Formula  Case  Method  Remark  Total magnetization of the cell [μB]  Highest spin moment of any atom [μB]
3R-MoTe2  Fe substituting for Mo (FeMo), 25% Fe substitution  rev-vdW-DF2  -  2  1.938
Bi1 Sb3 Se6  neutral Se vacancy (VSe) (site 4 of 6) in a sheet, 20-atom supercell  r2SCAN meta-GGA  doubtful  0.222  0.050